A N_O center in Ba2UNiO6 (space group Fm-3m, cubic) (1 out of 18) was studied in DFT (r2SCAN), where its computed energy gap between occupied and unoccupied states equals 0.120 eV.